Crystal  Symmetry  Theory  Remark  Alloy formation enthalpy from the R3̄m parent compounds Al₂HfN₂ and Y₂HfN₂ [meV/atom]
YAlHfN2  C2/m  r²SCAN  doubtful: it includes the strain energy of another functional's geometry  -55.76